Calculations on ZrTi₂N₃ in P3̄m1 with PBEsol yield a density of states within about 0.4 eV of the Fermi energy of 0.373 states/eV per atom.
Calculations on Ta₂W₃Ge₂Si₈ in Fmm2 with PBEsol yield a density of states within about 0.4 eV of the Fermi energy of 0.255 states/eV per atom.
With PBE, we obtain for Sn substituting for Ti (next to 2 C and 1 N) in Ti4CN in Cmmm (1 in 16) a density of states within about 0.4 eV of the Fermi energy of 0.577 states/eV per atom.
With PBEsol, we obtain for ordered Al₀.₅In₀.₅ in P4/mmm a density of states within about 0.4 eV of the Fermi energy of 0.438 states/eV per atom.
With PBEsol, we obtain for a neutral N vacancy defect (next to 2 Nb and 3 Ta) in Ta₂NbN₃ in P3 (calculated in a cell of 36 atoms) a density of states within about 0.4 eV of the Fermi energy of 0.204 states/eV per atom.
Calculations on Sb substituting for Pt in PtSeTe in P3m1 (25% Sb) with SCAN yield a density of states within about 0.4 eV of the Fermi energy of 0.365 states/eV per atom.
Calculations on HfMoCN in P3m1 with SCAN yield a density of states within about 0.4 eV of the Fermi energy of 0.349 states/eV per atom.
With PBE+D2, we obtain for an As dopant on a S site (site 2 of 3) in ordered ZrS₁.₅Se₀.₅ in P3m1 (substitution level 1/12) (remark: doubtful) a density of states within about 0.4 eV of the Fermi energy of 0.331 states/eV per atom.
With AM05, we obtain for ordered CoGe₀.₂₅Si₀.₇₅ in Amm2 a density of states within about 0.4 eV of the Fermi energy of 0.758 states/eV per atom, a spin polarization near the Fermi level of -4.78 % and a maximum atom-resolved spin moment of 0.355 Bohr magnetons.
Calculations on an Al dopant on a Si site (site 4 of 5) in ordered TiGe₀.₂₅Si₁.₇₅ in C2 (14.3% Al-doped) with r2SCAN yield a density of states within about 0.4 eV of the Fermi energy of 0.407 states/eV per atom.
With LDA, we obtain for neutral antisite C on the Si sublattice in Si₄GeC₃ in P4̄3m (calculated in a cell of 32 atoms) (remark: doubtful) a density of states within about 0.4 eV of the Fermi energy of 0.098 states/eV per atom.
With r2SCAN, we obtain for TiFe in Pm3̄m a density of states within about 0.4 eV of the Fermi energy of 0.260 states/eV per atom.
With PBE, we obtain for HfWV₂O₈ in Pmmm a density of states within about 0.4 eV of the Fermi energy of 0.483 states/eV per atom, a spin polarization near the Fermi level of 81.12 % and a maximum atom-resolved spin moment of 1.362 Bohr magnetons.
With LDA, we obtain for a Zn dopant on a Sn site in Cu₃Sn in P6₃/mmc (substitution level 1/6) a density of states within about 0.4 eV of the Fermi energy of 0.277 states/eV per atom.
With PBE, we obtain for diplatinum silicide in I4/mmm a density of states within about 0.4 eV of the Fermi energy of 0.268 states/eV per atom.
With PBEsol, we obtain for a neutral Pt vacancy defect in pyrite-type platinum dibismuthide in Pa3̄ (calculated in a cell of 24 atoms) a density of states within about 0.4 eV of the Fermi energy of 0.486 states/eV per atom.
With rev-vdW-DF2, we obtain for a Sb dopant on a Te site (next to 3 W) in WTiTe₄ in P6̄m2 (substitution level 1/16) a density of states within about 0.4 eV of the Fermi energy of 0.580 states/eV per atom.
Calculations on TiMo in Cmmm with PBEsol yield a density of states within about 0.4 eV of the Fermi energy of 1.053 states/eV per atom.
With optB88-vdW, we obtain for ZnCd3O4 in Pm-3m (remark: doubtful) a density of states within about 0.4 eV of the Fermi energy of 0.042 states/eV per atom.
Calculations on diamond-cubic Ge in Fd-3m with PBE yield a density of states within about 0.4 eV of the Fermi energy of 0.047 states/eV per atom.
With PBEsol, we obtain for ordered Hf₀.₂₅Ti₀.₇₅N in Pmmm a density of states within about 0.4 eV of the Fermi energy of 0.389 states/eV per atom.
With LDA, we obtain for a neutral Te interstitial in WTaSe3Te in P3m1 (24-atom cell) a density of states within about 0.4 eV of the Fermi energy of 0.297 states/eV per atom.
With r2SCAN, we obtain for an Al dopant on a Hg site in LiAc₄HgGe₂ in R3̄m (substitution level 1/4) (remark: doubtful: the cells may differ in a second way, such as a distortion that only some of them made, so their differences needn't come from the stated change) a density of states within about 0.4 eV of the Fermi energy of 0.640 states/eV per atom.
Calculations on ZnSiAsBi in R3m with PBE yield a density of states within about 0.4 eV of the Fermi energy of 0.072 states/eV per atom.
With PBEsol, we obtain for a Si dopant on a Ga site in YTi₂Ga₄ in I4/mmm (substitution level 1/16) a density of states within about 0.4 eV of the Fermi energy of 0.781 states/eV per atom.
Calculations on a Cr dopant on a Nb site (12-fold site) in Nb₃B₄ in Immm (biaxial ε_∥ = -2% on (001), 16.7% Cr) with r2SCAN yield a density of states within about 0.4 eV of the Fermi energy of 0.297 states/eV per atom, a spin polarization near the Fermi level of 19.46 %, a net spin magnetic moment per cell of 2.213 Bohr magnetons and a maximum atom-resolved spin moment of 2.242 Bohr magnetons.
With revPBE+SOC, we obtain for TaMo2WCN3 in P3m1 a density of states within about 0.4 eV of the Fermi energy of 0.327 states/eV per atom.
Calculations on ordered Hf₀.₂₅Ti₀.₇₅S₂ in P3̄m1 with PBE+D3(BJ) yield a density of states within about 0.4 eV of the Fermi energy of 0.175 states/eV per atom, a highest Γ-point phonon frequency of the simulation cell of 367.3 cm⁻¹ and an energy of mixing ΔE_mix (reference states: HfS₂ and TiS₂, both in space group P3̄m1) of 16.45 meV/atom.
Calculations on a neutral Se vacancy (6-fold site) in Ti3Se4 in P63/m (28-atom cell) with r2SCAN yield a density of states within about 0.4 eV of the Fermi energy of 0.631 states/eV per atom.
Calculations on AuGa₈Sb in C2 with PBE yield a density of states within about 0.4 eV of the Fermi energy of 0.407 states/eV per atom.
Calculations on Hf₂Zr₃Si₂N₃ in Immm with PBEsol yield a density of states within about 0.4 eV of the Fermi energy of 0.360 states/eV per atom.
With PBEsol, we obtain for a neutral N interstitial in CrB-type CaSi in Cmcm (32-atom cell) a density of states within about 0.4 eV of the Fermi energy of 0.361 states/eV per atom.